A surface Zn atom (bonded to 3 O, and to I of the adsorbate; 1.4 Å below the adsorbate-free surface's top heavy atom) beside the adsorbed product of the step O-H* + SnI4 → O-SnI3* + HI on hydroxylated wurtzite ZnO(0001), with 5.6 bridging OH per nm² (coverage 0.92 per nm²) was studied in HSE06 ΔSCF on r2SCAN+rVV10 geometries (remark: its lab check passed, but had no case like this; the slab has an unscreened polarization field; the slab's own field lowers the top's lines by roughly 0.2 eV against the substrate's; the product may have lower forms), where its ΔE_B(Zn 2p3/2) relative to the substrate line equals 0.33 eV.